Computed values

Within transition-state theory on optB88-vdW//r2SCAN+rVV10, MoO2Cl2 adsorbed on a full inhibitor layer of CF3COOH (bound by CF3COOH → C2OF3* + O* + ½ H2; 3.9 per nm²), less one molecule per cell, on Mo(110) (clean surface) (in-plane cell area 1.54 nm², pressure of the gas 10 Pa) (remark: not checked against measurements; with estimated vibrations) is found to have a log10 θeq of the intact molecule at 400 °C, neglecting reactions of -0.4.